Computed values

TPSS predicts that a ZrSnS₄(110) slab (Imma) (10.2 Å thick) has a theoretical band gap of 1.30 eV.